Computed values

Calculations on VAu (P4/nmm) (at 4 GPa) with rSCAN yield a magnetization M of 0.47 μB/atom.
Calculations on L10 MnPd (P4/mmm) (+1% biaxial strain in the (001) plane, other dimensions held) with GGA-PBEsol yield a magnetization M of 0.00 μB/atom.
Calculations on F6NiSn (R-3) with GGA-PBEsol yield a magnetization M of 0.25 μB/atom.
With SCAN, we obtain for CGaMnTa (P-3m1) a magnetization M of 0.60 μB/atom.
Calculations on SrMgMnPt2 (I-4m2) with LDA (remark: not the ground state) yield a magnetization M of 0.84 μB/atom.
Calculations on Mo2PtS10Sn2 (P-3m1) with rVV10 yield a magnetization M of 0.01 μB/atom.
With r2SCAN+rVV10, we obtain for Co3Ni2Pd (P-6m2) (-1.5% biaxial strain in the (11-20) plane, other dimensions held) a magnetization M of 1.24 μB/atom.
With rVV10, we obtain for ordered VMoS0.5Se3.5 (P3m1) a magnetization M of 0.16 μB/atom.
Calculations on AlB2-type chromium diboride (+2.25% shear strain between [1-100] and [11-20]) with HSE06 yield a magnetization M of 0.78 μB/atom.
Calculations on Co4NiPt (P6/mmm) (at 12 GPa) with HSE06 yield a magnetization M of 1.53 μB/atom.
Calculations on Ba2HfMnO6 (Fm-3m) with WC (remark: not the ground state) yield a magnetization M of 0.30 μB/atom.
Calculations on Li2AuCoO4 (Pm) with HSE06 yield a magnetization M of 0.00 μB/atom.
Calculations on RbIrF6 (R-3m) with mTASK yield a magnetization M of 0.25 μB/atom.
With r²SCAN, we obtain for lithium manganese(III) oxide (LiMnO2) (P2/c) a magnetization M of 0.00 μB/atom.
With AM05, we obtain for CoNiSi2Zr (I-4m2) (-1% uniaxial strain along [001]) a magnetization M of 0.08 μB/atom.
With HSE06, we obtain for Au4NbV3 (I4/mmm) a magnetization M of 0.78 μB/atom.